Simulation summary

formula; symmetry; functional; result
RuNi12Ga3; P4/mmm, no. 123; r²SCAN; "DOS near E_F (about ±0.4 eV) 0.731 states/eV per atom; DOS spin polarization near E_F -34.90 %; maximum site-projected spin moment 1.571 Bohr magnetons"
Ba2IrAu; R3m, no. 160; SevenNet-l3i5 (machine-learned potential); E_form -0.37 eV per atom
MgAg2SnS4; P-42m, no. 111; HSE06; "cell parameter a 5.656 Å; length of lattice vector c 6.004 Å; theoretical density 4.211 g cm⁻³; ⟨d_NN⟩ 2.457 Å"
VCoGe; P4/nmm, no. 129; rMS-RPBEl; E_form -0.08 eV per atom